DFT results

Within r2SCAN meta-GGA, the Ge dangling bond backed by Ge_2O, with added SH, in the interface region of Al$_2$O$_3$ on a Ge(001) substrate (0.8 Å into the Ge from interface 1, the upper (001) face of Ge against Al2O3) (remark: one site in one model; the site was built around H, so may be tight; a lower structure may be missing; not checked against measurements) is found to have an E$_{bind}$ (>0 = bound) relative to free SH•, charge 0 before and after of 2.56 eV, a binding energy of SH (positive for bound) referenced to the free SH radical, E$_F$ at the valence-band maximum of Ge of 2.47 eV, a ΔE$_b$ (positive if bound) vs. free •SH, E$_F$ = (E$_{VBM}$ + E$_{CBM}$)/2 of Ge of 2.34 eV and an E$_b$ (>0 bound, free SH radical reference) with E$_F$ at the CBM of Ge of 2.20 eV.

a Ge dangling bond (backed by two Ge and one Si) with added SH near the interface of SiO2 on relaxed Si0.25Ge0.75(001) (0.5 Å into the Si0.25Ge0.75 from interface 2) was studied in r2SCAN meta-GGA (remark: one site in one model; the site was built around H, so may be tight; a lower structure may be missing; the passivant also bonds to other atoms; its rebonding leaves an atom further out short of a bond; its depth differs with its charge; not checked against measurements), where its E$_{bind}$ (>0 = bound) relative to free SH•, charge +1 before and after equals 1.88 eV.

Within HISS, a three-N-backbonded Si dangling bond plus SH near the interface between Si$_3$N$_4$ and the polar faces of GaN (5.1 Å into the amorphous Si3N4 from interface 2, the N face, (000-1), of GaN against Si3N4) (remark: one site in one model; the site was built around H, so may be tight; a lower structure may be missing; not checked against measurements) is found to have an E$_{bind}$ (>0 = bound) relative to free SH•, charge 0 before and after of 2.43 eV and a binding energy (bound if positive) w.r.t. the free SH radical, n-type limit with E$_F$ at the CBM of GaN of 1.85 eV.

a Ga dangling bond (backed by three N) with added SH near the interface of Al2SiO5 on GaN(0001) (0.8 Å into the GaN from interface 1, the Ga face, (0001), of GaN against Al2SiO5) was studied in HSE06 hybrid DFT (remark: one site in one model; the site was built around H, so may be tight; a lower structure may be missing; a nearby site is lower; a lower state of another sort isn't counted; its depth differs with its charge; not checked against measurements), where its E$_{bind}$ (>0 = bound) relative to free SH•, charge +1 before and after equals -1.13 eV.